Calculated properties

At the r²SCAN level, palladium diffusion along the CSL heterointerface of Ir(111) and O-terminated low-quartz SiO$_2$(0001) (13:4 lattice match, 13.9° rotation, strains of -0.4% and -0.4% in SiO$_2$) (remark: this method missed its lab check; an idealized interface) shows a diffusion barrier of the Pd_IrV_Ir pair along [$\bar{1}$01] of 3.22 eV, a diffusion barrier of the Pd_IrV_Ir pair along [1$\bar{2}$1] of 3.22 eV, a Pd interstitial(cy) migration barrier along [$\bar{1}$01] of 1.89 eV and a Pd interstitial(cy) migration barrier along [1$\bar{2}$1] of 1.89 eV.